First-principles data

Calculations on a Ga atom occupying a Cd lattice site in orthorhombic Zn3CdTe2Se2 (Cmm2, orthorhombic) (substituted fraction x = 1/4) with DFT-r2SCAN yield an a-axis length of 8.431 Å, a b-axis lattice constant of 8.598 Å, a unit-cell parameter c of 5.958 Å and a ΔV/V (per-atom volumes) of -0.341 %. With DFT-PBEsol, we obtain for a Sb atom occupying a Si lattice site in zinc-blende Si0.5Ge0.5 (F-43m, cubic) (substituted fraction x = 1/16) a ΔE_sub of 0.90 eV. With optB88-vdW, we obtain for a sheet of trigonal ReSSe (P-3m1, trigonal) (1L) a DOS near E_F (about ±0.2 eV) of 0.607 states/eV per atom. Calculations on a sheet of monoclinic ordered InSe0.75S0.25 (C2/m, monoclinic) (1L) with PBE+D3(BJ) yield a cleavage energy of 0.30 J/m². With DFT-PBEsol, we obtain for the (100) surface of tetragonal ZrLiSiAs (P4/nmm, tetragonal) (d_slab = 5.4 Å) a surface formation energy of 1.89 J/m². With DFT-PBEsol, we obtain for tetragonal LuBa2Cu3O6 (P4/mmm, tetragonal) a ΔH_f of -1.94 eV atom⁻¹. With DFT-PBE, we obtain for the (0001) surface of rhombohedral Fe4CoNi2 (R-3m, rhombohedral) (d_slab = 11.5 Å) a surface formation energy of 2.08 J/m². Calculations on a neutral H interstitial defect in monoclinic NiAl7 (C2/m, monoclinic) (supercell size: 32 atoms) with DFT (LDA) yield a DOS near E_F (about ±0.4 eV) of 0.351 states/eV per atom.